{"compound": "BaTeF6", "space_group": "Fdd2, No. 43", "system": "free holes", "method": "r²SCAN + spin-orbit coupling", "remark": "The holes are so heavy that they may hop rather than move in bands, which the calculation assumes", "thermoelectric power (TEP) at 300 K with doping of 1e+18 per cubic centimetre [uV/K]": 768, "thermoelectric power (TEP) at 300 K with doping of 1e+19 per cubic centimetre [uV/K]": 570, "thermoelectric power (TEP) at 300 K with doping of 1e+20 per cubic centimetre [uV/K]": 371, "thermoelectric power (TEP) at 300 K with doping of 1e+21 per cubic centimetre [uV/K]": 171}
{"compound": "cubic zirconium dioxide", "space_group": "Fm-3m, No. 225", "system": "free holes", "method": "r²SCAN + spin-orbit coupling", "thermoelectric power (TEP) at 300 K with doping of 1e+18 per cubic centimetre [uV/K]": 628, "thermoelectric power (TEP) at 300 K with doping of 1e+19 per cubic centimetre [uV/K]": 430, "thermoelectric power (TEP) at 300 K with doping of 1e+20 per cubic centimetre [uV/K]": 238, "thermoelectric power (TEP) at 300 K with doping of 1e+21 per cubic centimetre [uV/K]": 85}
{"compound": "cubic sodium sulphide", "system": "electron carriers", "method": "r²SCAN + spin-orbit coupling", "thermoelectric power (TEP) at 300 K with doping of 1e+18 per cubic centimetre [uV/K]": -345, "thermoelectric power (TEP) at 300 K with doping of 1e+19 per cubic centimetre [uV/K]": -161, "thermoelectric power (TEP) at 300 K with doping of 1e+20 per cubic centimetre [uV/K]": -45}
{"compound": "calcium indate (CaIn2O4)", "space_group": "Cmcm, No. 63", "system": "free holes", "method": "r²SCAN + spin-orbit coupling", "thermoelectric power (TEP) at 300 K with doping of 1e+18 per cubic centimetre [uV/K]": 742, "thermoelectric power (TEP) at 300 K with doping of 1e+19 per cubic centimetre [uV/K]": 544, "thermoelectric power (TEP) at 300 K with doping of 1e+20 per cubic centimetre [uV/K]": 348, "thermoelectric power (TEP) at 300 K with doping of 1e+21 per cubic centimetre [uV/K]": 164}
{"compound": "YTa3O9", "space_group": "P21/m", "system": "electrons", "method": "r²SCAN + spin-orbit coupling", "thermoelectric power (TEP) at 300 K with doping of 1e+18 per cubic centimetre [uV/K]": -568, "thermoelectric power (TEP) at 300 K with doping of 1e+19 per cubic centimetre [uV/K]": -372, "thermoelectric power (TEP) at 300 K with doping of 1e+20 per cubic centimetre [uV/K]": -198, "thermoelectric power (TEP) at 300 K with doping of 1e+21 per cubic centimetre [uV/K]": -66}
{"compound": "cinnabar (HgS)", "space_group": "P3221", "system": "holes", "method": "r²SCAN + spin-orbit coupling", "thermoelectric power (TEP) at 300 K with doping of 1e+18 per cubic centimetre [uV/K]": 635, "thermoelectric power (TEP) at 300 K with doping of 1e+19 per cubic centimetre [uV/K]": 437, "thermoelectric power (TEP) at 300 K with doping of 1e+20 per cubic centimetre [uV/K]": 245, "thermoelectric power (TEP) at 300 K with doping of 1e+21 per cubic centimetre [uV/K]": 84}
{"compound": "wurtzite aluminum antimonide", "space_group": "P63mc, No. 186", "system": "free holes", "method": "r²SCAN + spin-orbit coupling", "remark": "The undoped crystal's own electrons and holes change the coefficient by 10 μV/K or more up to 10¹⁸ per cm³ at 900 K, and the second set's often at heavier doping and lower temperature too. Those values hang on the gap, and on giving electrons and holes the same relaxation time. r2SCAN usually makes a gap too narrow. HSE06 gives these bands a gap of 1.42 eV", "thermoelectric power (TEP) at 300 K with doping of 1e+18 per cubic centimetre [uV/K]": 358, "thermoelectric power (TEP) at 300 K with doping of 1e+19 per cubic centimetre [uV/K]": 183, "thermoelectric power (TEP) at 300 K with doping of 1e+20 per cubic centimetre [uV/K]": 86}
{"compound": "2H-tin disulfide", "system": "free holes", "method": "HSE06 + spin-orbit coupling", "thermoelectric power (TEP) at 300 K with doping of 1e+18 per cubic centimetre [uV/K]": 718, "thermoelectric power (TEP) at 300 K with doping of 1e+19 per cubic centimetre [uV/K]": 520, "thermoelectric power (TEP) at 300 K with doping of 1e+20 per cubic centimetre [uV/K]": 323, "thermoelectric power (TEP) at 300 K with doping of 1e+21 per cubic centimetre [uV/K]": 144}
{"compound": "Sn(BF4)2", "space_group": "C2/m", "system": "electrons", "method": "r²SCAN + spin-orbit coupling", "thermoelectric power (TEP) at 300 K with doping of 1e+18 per cubic centimetre [uV/K]": -536, "thermoelectric power (TEP) at 300 K with doping of 1e+19 per cubic centimetre [uV/K]": -339, "thermoelectric power (TEP) at 300 K with doping of 1e+20 per cubic centimetre [uV/K]": -157, "thermoelectric power (TEP) at 300 K with doping of 1e+21 per cubic centimetre [uV/K]": -43}
{"compound": "Ba5SrS6 (barium strontium sulfide)", "space_group": "C2/m, No. 12", "system": "electron carriers", "method": "r²SCAN + spin-orbit coupling", "thermoelectric power (TEP) at 300 K with doping of 1e+18 per cubic centimetre [uV/K]": -503, "thermoelectric power (TEP) at 300 K with doping of 1e+19 per cubic centimetre [uV/K]": -307, "thermoelectric power (TEP) at 300 K with doping of 1e+20 per cubic centimetre [uV/K]": -130, "thermoelectric power (TEP) at 300 K with doping of 1e+21 per cubic centimetre [uV/K]": -30}
{"compound": "potassium sulfite (K2SO3)", "space_group": "P-3m1, No. 164", "system": "free holes", "method": "r²SCAN + spin-orbit coupling", "remark": "The holes are so heavy that they may hop rather than move in bands, which the calculation assumes", "thermoelectric power (TEP) at 300 K with doping of 1e+18 per cubic centimetre [uV/K]": 745, "thermoelectric power (TEP) at 300 K with doping of 1e+19 per cubic centimetre [uV/K]": 546, "thermoelectric power (TEP) at 300 K with doping of 1e+20 per cubic centimetre [uV/K]": 349, "thermoelectric power (TEP) at 300 K with doping of 1e+21 per cubic centimetre [uV/K]": 160}
{"compound": "ordered HgTe0.8Se0.2", "space_group": "R3m, No. 160", "system": "free holes", "method": "r²SCAN + spin-orbit coupling", "remark": "The undoped crystal's own electrons and holes change the coefficient by 10 μV/K or more up to 10¹⁹ per cm³ at 300 K, up to 10²⁰ at 600 K and up to 10²⁰ at 900 K, and the second set's often at heavier doping and lower temperature too. Those values, of which some even have their sign reversed, hang on the overlap, and on giving electrons and holes the same relaxation time. r2SCAN can close a real gap. HSE06 gives these bands a gap of 0.01 eV", "thermoelectric power (TEP) at 300 K with doping of 1e+18 per cubic centimetre [uV/K]": 14, "thermoelectric power (TEP) at 300 K with doping of 1e+19 per cubic centimetre [uV/K]": 89, "thermoelectric power (TEP) at 300 K with doping of 1e+20 per cubic centimetre [uV/K]": 76, "thermoelectric power (TEP) at 300 K with doping of 1e+21 per cubic centimetre [uV/K]": 23}